Calculated properties

1. Y8InSn5 in I-4, no. 82, neutral tin vacancy defect (site 2 of 2), 28-atom cell: PBEsol (remark: doubtful: the average over energy may be far from the value at the Fermi level itself, and can even change the other way) density of states within about 0.4 eV of the Fermi energy 0.742 states/eV per atom
2. Y4AgIn in P4/mmm, no. 123, palladium atom occupying a silver lattice site, 1 in 4: MS-PBEl density of states within about 0.4 eV of the Fermi energy 1.162 states/eV per atom
3. Ru3Pt2 in I4/mmm, no. 139, neutral ruthenium antisite on the platinum site, 25-atom cell: SCAN density of states within about 0.4 eV of the Fermi energy 0.952 states/eV per atom
4. Sr2Pt3Sn in R-3m, no. 166, sodium atom occupying a strontium lattice site, 1 in 8: LDA density of states within about 0.4 eV of the Fermi energy 0.432 states/eV per atom
5. Mn2CuCoSe4 in P-42m: WC (remark: doubtful) density of states within about 0.4 eV of the Fermi energy 0.586 states/eV per atom, degree of spin polarisation around EF 53.27 %, largest atomic spin magnetic moment 3.450 μB, E_MAE (easy axis > 0) 0.082 meV atom⁻¹, K_MCA (> 0 for an easy axis) 0.622 MJ/m³, atomic orbital magnetic moment (most magnetic element) 0.020 μB
6. Ti2Mn3Si in P63/mmc, no. 194: PBEsol density of states within about 0.4 eV of the Fermi energy 1.145 states/eV per atom, Hill shear modulus 109.7 GPa, modulus of elasticity (Hill average) 283.4 GPa, elastic stiffness constant C11 383.1 GPa, elastic stiffness constant C12 157.9 GPa, elastic stiffness constant C13 141.7 GPa
7. Sr9In3O2 in P-3m1: rev-vdW-DF2 density of states within about 0.4 eV of the Fermi energy 0.816 states/eV per atom
8. CoAsS (cobalt arsenic sulfide) in Pmn21, no. 31: r2SCAN density of states within about 0.4 eV of the Fermi energy 0.086 states/eV per atom